[HSE06 ΔSCF] amorphous InGa3Zn2O8 capped with amorphous HfO2, Hf atom (bonded to 6 O at 2.01 to 2.25 Å and 1 F at 2.20 Å; bonded to the added F; 0.2 Å into the amorphous HfO2 from the interface) at an O vacancy with added 2 F (charge +2; 1.5 Å into the amorphous HfO2 from the interface) in a stack (remark: atoms' shifts narrowly missed their lab check; one small model of the interface; includes a wider rearrangement of the stack; the frozen core made Hf's shifts 21% too large in test molecules): core-level Hf 4f binding-energy shift (relative to the same atom without the defect) = 0.44 eV
[HSE06 ΔSCF] amorphous In3GaZn2O8 capped with amorphous HfO2, Hf atom (bonded to 5 O at 1.96 to 2.07 Å; 2.3 Å from the defect's centre; 2.1 Å into the amorphous HfO2 from the interface) at an O vacancy with added 2 H (charge +4; at the interface) in a stack (remark: atoms' shifts narrowly missed their lab check; one small model of the interface; includes a wider rearrangement of the stack; the passivant doesn't stay bonded at the defect; the frozen core made Hf's shifts 21% too large in test molecules): core-level Hf 4f binding-energy shift (relative to the same atom without the defect) = 0.98 eV
[r2SCAN ΔSCF on HSE06 geometries] m-HfO2(001) on a-SiO2, Hf atom (bonded to 6 O at 2.00 to 2.25 Å; 2.3 Å from the defect's centre; 4.0 Å into the monoclinic HfO2 from the interface) at an O vacancy (charge +2; 5.9 Å into the monoclinic HfO2 from the interface) in a stack (remark: atoms' shifts narrowly missed their lab check; one small model of the interface; the frozen core made Hf's shifts 21% too large in test molecules): core-level Hf 4f binding-energy shift (relative to the same atom without the defect) = 0.53 eV
[r2SCAN ΔSCF on HSE06 geometries] HfO2-on-SiO2 dielectric stack on the (110) surface of silicon, Hf atom (bonded to 6 O at 1.96 to 2.16 Å; 5.5 Å from the defect's centre; 1.4 Å into the amorphous HfO2 from the SiO2/HfO2 interface nearest the channel's lower face) at interstitial H (charge +1; 1.5 Å into the amorphous SiO2 from the Si/SiO2 interface at the channel's lower face) in a stack (remark: atoms' shifts narrowly missed their lab check; one small model of the interface; a final state kept from drawing electrons into an empty level; the frozen core made Hf's shifts 21% too large in test molecules): core-level Hf 4f binding-energy shift (relative to the mean line inside the amorphous HfO2 without the defect) = 0.17 eV
[PBEsol ΔSCF on HSE06 geometries] Hf0.5Zr0.5O2-on-SiO2 dielectric stack on the (001) surface of silicon, Hf atom (bonded to 5 O at 1.91 to 2.21 Å and 1 H at 2.35 Å; bonded to the added H; 2.9 Å into the amorphous Hf0.5Zr0.5O2 from the SiO2/Hf0.5Zr0.5O2 interface nearest the channel's lower face) at interstitial H (charge -1; 4.7 Å into the amorphous Hf0.5Zr0.5O2 from the SiO2/Hf0.5Zr0.5O2 interface nearest the channel's lower face) in a stack (remark: atoms' shifts narrowly missed their lab check; one small model of the interface; without the defect, a final state kept from drawing electrons into an empty level; a final state kept from drawing electrons into an empty level; the frozen core made Hf's shifts 21% too large in test molecules): core-level Hf 4f binding-energy shift (relative to the same atom without the defect) = -0.09 eV, initial-state part of the Hf 4f shift (relative to the same atom without the defect) = -0.03 eV, final-state (screening) part of the Hf 4f shift (relative to the same atom without the defect) = -0.06 eV
[HSE06 ΔSCF on r2SCAN geometries] cubic yttrium sesquioxide (Ia-3), Hf_Y–O_i pair, charge -1, on the Y site with 6 O at 2.25 to 2.33 Å, atom: Hf with 7 O at 2.06 to 2.45 Å, part of the defect (remark: such values missed their lab check, which had only other elements; the frozen core may make Hf's shifts 10 to 20% too large): core-level Hf 4f binding-energy shift (relative to Hf on Y's site at charge +1) = -0.62 eV
[PBEsol ΔSCF on HSE06 geometries] amorphous InGaZn4O7 capped with amorphous HfO2, Hf atom (bonded to 5 O at 2.03 to 2.46 Å and 1 N at 2.08 Å; bonded to the added N; 0.3 Å into the amorphous HfO2 from the interface) at an O vacancy with added N (charge -1; 0.9 Å into the amorphous InGaZn4O7 from the interface) in a stack (remark: atoms' shifts narrowly missed their lab check; one small model of the interface; the frozen core made Hf's shifts 21% too large in test molecules): core-level Hf 4f binding-energy shift (relative to the same atom without the defect) = -0.40 eV, initial-state part of the Hf 4f shift (relative to the same atom without the defect) = -0.31 eV, final-state (screening) part of the Hf 4f shift (relative to the same atom without the defect) = -0.09 eV
[PBEsol ΔSCF on HSE06+D3(BJ) geometries] amorphous HfO2 on monolayer WS2, Hf atom (bonded to 5 O at 1.97 to 2.11 Å; 3.2 Å from the defect's centre; 2.1 Å into the amorphous HfO2 from the interface) at an O dangling bond (backed by one Hf) (charge +1; 2.5 Å into the amorphous HfO2 from the interface) in a stack (remark: atoms' shifts narrowly missed their lab check; one small model of the interface; atoms move off their sites; the frozen core made Hf's shifts 21% too large in test molecules): core-level Hf 4f binding-energy shift (relative to the mean line inside the amorphous HfO2 without the defect) = -0.11 eV, initial-state part of the Hf 4f shift (relative to the mean line inside the amorphous HfO2 without the defect) = -0.11 eV, final-state (screening) part of the Hf 4f shift (relative to the mean line inside the amorphous HfO2 without the defect) = 0.00 eV
[HSE06 ΔSCF on r2SCAN geometries] monoclinic hafnium(IV) oxide, S_O–W_Hf pair, charge +2, on the O site with 3 Hf at 2.04 to 2.14 Å, atom: Hf with 6 O at 2.03 to 2.26 Å and 1 S at 2.58 Å, 2.6 Å from the defect (remark: such values missed their lab check, which had only other elements; the frozen core may make Hf's shifts 10 to 20% too large): core-level Hf 4f binding-energy shift (relative to the perfect crystal) = 0.38 eV